## CuAgLa2 (space group Pmn2_1), (0 1 0) slab, d_slab = 7.5 Å
HSE12 results
remark: doubtful: it includes the strain energy of another functional's geometry
surface energy: 0.94 J/m2